Calculated properties

compound & symmetry & case & theory & result \\
\hline
CrB-type YSi & - & uniaxial ε_[100] = +1.6%, ε_⊥ = 0 & HSE & lowest optical phonon at the zone centre (negative if imaginary) 149.7 cm⁻¹ \\
GaAl2CuLa & I4mm & (001) biaxial strain, ε = -1.5% & HSE & lowest optical phonon at the zone centre (negative if imaginary) 108.0 cm⁻¹ \\
CaLaPTe & R3m & - & GGA-PBEsol & elastic constant C13 37.59 GPa; elastic constant C33 83.08 GPa; elastic constant C44 40.14 GPa; Poisson's ratio (Hill average) 0.251; longitudinal speed of sound in a polycrystal 4.506 km/s; transverse speed of sound in a polycrystal 2.600 km/s \\
SrCaSeTe & R3m & - & GGA-PBEsol & mean electron mass 0.35 m_e \\